Crystal  Symmetry  Theory  Result
Pd3PtPb4  Pm  DFT-r2SCAN  density ρ 13.04 g cm⁻³; average distance from each atom to its closest neighbor 2.759 Å; unit-cell parameter b 4.072 Å; conventional unit cell angle β 90.15 °; mean Pb-site bond distance (CN = 6) 2.832 Å
InAl2Sb3  I-4m2  DFT-r2SCAN  density ρ 4.720 g cm⁻³; average distance from each atom to its closest neighbor 2.708 Å; a 4.458 Å; unit-cell edge length c 18.91 Å; mean Sb-site bond distance (CN = 4) 2.731 Å
NiFe2ZnN (nickel iron zinc nitride)  #123  DFT-r2SCAN  density ρ 7.670 g cm⁻³; average distance from each atom to its closest neighbor 2.044 Å; a 3.767 Å; unit-cell edge length c 3.810 Å; mean Ni-site bond distance (CN = 2) 1.905 Å
ordered RhSn1.5Si0.5  #42  DFT-r2SCAN  density ρ 8.904 g cm⁻³; average distance from each atom to its closest neighbor 2.709 Å; a 5.638 Å; unit-cell parameter b 8.682 Å; unit-cell edge length c 8.991 Å; mean Si-site bond distance (CN = 15) 3.152 Å
SrRuFeB2 (strontium ruthenium iron boride)  #119  DFT-r2SCAN  density ρ 5.639 g cm⁻³; average distance from each atom to its closest neighbor 2.302 Å; a 3.819 Å; unit-cell edge length c 10.75 Å; mean Ru-site bond distance (CN = 4) 2.053 Å
Zn2PdPt3Si4 (zinc palladium platinum silicide)  #5  DFT-r2SCAN  density ρ 9.673 g cm⁻³; average distance from each atom to its closest neighbor 2.457 Å; a 8.943 Å; unit-cell parameter b 6.851 Å; unit-cell edge length c 5.499 Å; conventional unit cell angle β 107.7 °
intermetallic VZn3  #194  DFT-r2SCAN  density ρ 7.451 g cm⁻³; average distance from each atom to its closest neighbor 2.671 Å; a 5.409 Å; unit-cell edge length c 4.346 Å; smallest separation between any zinc atom and another atom 2.671 Å
In2GaAl2As5 (indium gallium aluminum arsenide)  #119  DFT-r2SCAN  density ρ 4.842 g cm⁻³; average distance from each atom to its closest neighbor 2.502 Å; a 4.129 Å; unit-cell edge length c 29.29 Å; mean As-site bond distance (CN = 4) 2.533 Å